| crystal | symmetry | functional | bulk over shear modulus | longitudinal sound speed [km/s] | transverse sound speed [km/s] | mean sound speed [km/s] | Debye temperature [K] | minimum lattice thermal conductivity [W/(m K)] |
|---|---|---|---|---|---|---|---|---|
| cubic Ca3LaSb3 | P213, no. 198 | r²SCAN+rVV10 | 1.65 | 4.18 | 2.42 | 2.69 | 255 | 0.51 |